Simulation summary

crystal & space group & system & method & remark & result \\
\hline
PdRh$_{2}$Y$_{5}$ & Fmmm & neutral N interstitial, 32-atom cell & hybrid DFT (HSE06) & - & density of states within about 0.4 eV of the Fermi level 0.609 states/eV per atom \\
CuThKS$_{3}$ & Cmcm & neutral Cu-on-S antisite defect (5-fold site), 36-atom cell, from the pure elements & DFT (r2SCAN) & - & formation energy 5.24 eV \\
Sc$_{4}$PS$_{4}$(1 1 0) & I4/m & 17.3 Å film & DFT (LDA) & doubtful: it includes the strain energy of another functional's geometry & surface energy 1.31 J/m² \\
Cu$_{3}$Sr$_{2}$O$_{5}$ & Cmmm & - & vdW-DF3-opt1 & - & density of states within about 0.4 eV of the Fermi level 0.261 states/eV per atom \\
SnSc$_{5}$ZrMg & Amm2 & - & DFT (r2SCAN) & - & density of states within about 0.4 eV of the Fermi level 1.279 states/eV per atom; shear modulus (Hill average) 37.37 GPa; Young's modulus (Hill average) 94.09 GPa; energy of mixing from MgZr6Sn and MgSc6Sn in the P-6m2 structure 14.48 meV/atom; Poisson's ratio (Hill average) 0.259; longitudinal speed of sound in a polycrystal 5.288 km/s \\
Sr2Pt6BSb & R-3m & - & r2SCAN+rVV10 & - & density of states within about 0.4 eV of the Fermi level 0.296 states/eV per atom \\
CuLi$_{4}$NCl$_{2}$(1 0 0) & Immm & 7.2 Å film & hybrid DFT (HSE06) & - & computed smallest direct gap 1.685 eV \\
TlSeO2F & P21/m & - & DFT (r2SCAN) & - & volume 19.7 Å³ per atom \\